Simulation summary

| compound | space group | system | functional | remark | result |
|---|---|---|---|---|---|
| clean Ru(0001) | - | HfI4 adsorbed on a full inhibitor layer of aniline (bound by aniline → C6H6N* + ½ H2; 1.9 per nm²), less one molecule per cell,, 1.57 nm² cell | transition-state theory on rev-vdW-DF2//r²SCAN+rVV10 | not checked against measurements; with estimated vibrations | Arrhenius activation energy of molecular desorption (250 °C) 4.56 eV; log10 of the rate constant of molecular desorption in s⁻¹ (150 °C) -35.8; log10 of the rate constant of molecular desorption in s⁻¹ (250 °C) -25.4; log10 of the rate constant of molecular desorption in s⁻¹ (350 °C) -18.3 |
| tetragonal RbCu₄Se₃ | P4/mmm, no. 123 | r2SCAN structure | PBEsol + Boltzmann transport with a constant mean free path | not checked against measurements | transverse orbital magnetoresistance Δρ/ρ (averaged over three axes, with field times mean free path at 100 T nm) 0.95 %; transverse orbital magnetoresistance Δρ/ρ (averaged over three axes, with field times mean free path at 1000 T nm) 43 %; longitudinal orbital magnetoresistance Δρ/ρ (averaged over three axes, with field times mean free path at 100 T nm) 0.33 %; longitudinal orbital magnetoresistance Δρ/ρ (averaged over three axes, with field times mean free path at 1000 T nm) 4.8 % |
| interstitial oxygen at an asymmetric grain boundary in bcc molybdenum (Σ23, 40.5°, (5 1̄4 3)∥(5̄ 1̄3 6)) | - | site ranked 8 of 86 from the most stable by a learned potential, 0.66 solute atoms per nm² | r²SCAN | not checked against measurements | segregation energy from its most stable site in bulk Mo (negative if bound) -2.15 eV |
| a-GaZnO (Ga:Zn = 2:1) | - | O atom (of a hydroxyl; neighbours Ga at 1.94 Å (which has 5 O), Ga at 2.01 Å (5 O); H at 0.983 Å; 0.98 Å from the defect) at interstitial H (charge +1; as a hydroxyl; nearest metals Ga at 2.4 Å, Ga at 2.5 Å, Zn at 2.8 Å, Zn at 2.9 Å and Zn at 3.3 Å) | r²SCAN | not checked against measurements; a learned potential made the glass; includes a lasting rearrangement of the glass; without the cell's charged background, about 0.2 eV higher per unit of positive charge; with the core hole its sign may differ | initial-state O 1s binding-energy shift (relative to its element's mean in the defect-free film) 0.58 eV; initial-state O 1s binding-energy shift (relative to the same atom without the defect) 1.08 eV |